DFT results

DFT (r2SCAN) run on Sc3Sb3Se2STe6, atomically thin sheet (remark: doubtful: it includes the strain energy of another functional's geometry) finished: mixing energy relative to isostructural ScSbSeTe2 and ScSbSTe2 sheets = 0.579 meV/atom